DFT results

| Crystal | Symmetry | Theory | Result |
|---|---|---|---|
| ordered Mo<sub>0.25</sub>W<sub>0.75</sub>O<sub>3</sub> | P1, triclinic | BEEF-vdW | hole effective mass (harmonic mean over directions) 1.879 m0; ΔE<sub>mix</sub> vs. P21/c WO<sub>3</sub> and P21/c MoO<sub>3</sub> 3.977 meV per atom |
| BaSr<sub>2</sub>ZnTe<sub>4</sub> | P2/m, monoclinic | DFT (PBEsol) | hole effective mass (harmonic mean over directions) 0.245 m0 |
| CsScSeTe | R3m, rhombohedral | r2SCAN+D3(BJ)-ATM+SOC | hole effective mass (harmonic mean over directions) 0.331 m0 |
| Rb<sub>2</sub>Li<sub>2</sub>GeO<sub>4</sub> | C2/m, monoclinic | DFT-LDA | hole effective mass (harmonic mean over directions) 1.914 m0 |
| ordered LiIn<sub>0.5</sub>Ga<sub>0.5</sub>SeTe | C2, monoclinic | r2SCAN meta-GGA | hole effective mass (harmonic mean over directions) 0.439 m0 |
| ordered Mg<sub>0.25</sub>Cd<sub>0.25</sub>Hg<sub>0.5</sub>S | Pm, monoclinic | SOGGA11 | hole effective mass (harmonic mean over directions) 0.531 m0; isotropic shear modulus μ (Hill approximation) 18.10 GPa; Hill Young's modulus E<sub>H</sub> 47.29 GPa; maximum zone-centre phonon frequency ω<sub>max</sub> of the modelled cell 298.0 cm-1; ΔE<sub>mix</sub> vs. Pmc21 MgHgS<sub>2</sub> and Pmc21 CdHgS<sub>2</sub> 3.922 meV per atom; Poisson's ratio (Hill) 0.306 |
| MgCdHgS<sub>3</sub> | P-4m2, tetragonal | DFT (PBEsol) | hole effective mass (harmonic mean over directions) 0.372 m0; isotropic shear modulus μ (Hill approximation) 17.01 GPa; Hill Young's modulus E<sub>H</sub> 46.58 GPa; single-crystal elastic constant C11 89.78 GPa; single-crystal elastic constant C12 38.27 GPa |
| Be3Hg2Se3Te2 | Cm | DFT (PBEsol) | hole effective mass (harmonic mean over directions) 0.478 m0 |